r2SCAN gives the Ni-Cu-Zn compound NiCuZn in Pmm2 a magnetic moment of 0.0 μB/atom.
r2SCAN+rVV10 predicts that elpasolite Cs2NaYBr6 in Fm-3m has a magnetic moment of 0.0 μB/atom.
r2SCAN+rVV10 gives TlPb3Se3F in P3m1 a magnetic moment of 0.0 μB/atom.
r2SCAN+rVV10 predicts that EuZnCl4 in I41/a (remark: the magnetic order is undecided) has a magnetic moment of 1.2 μB/atom.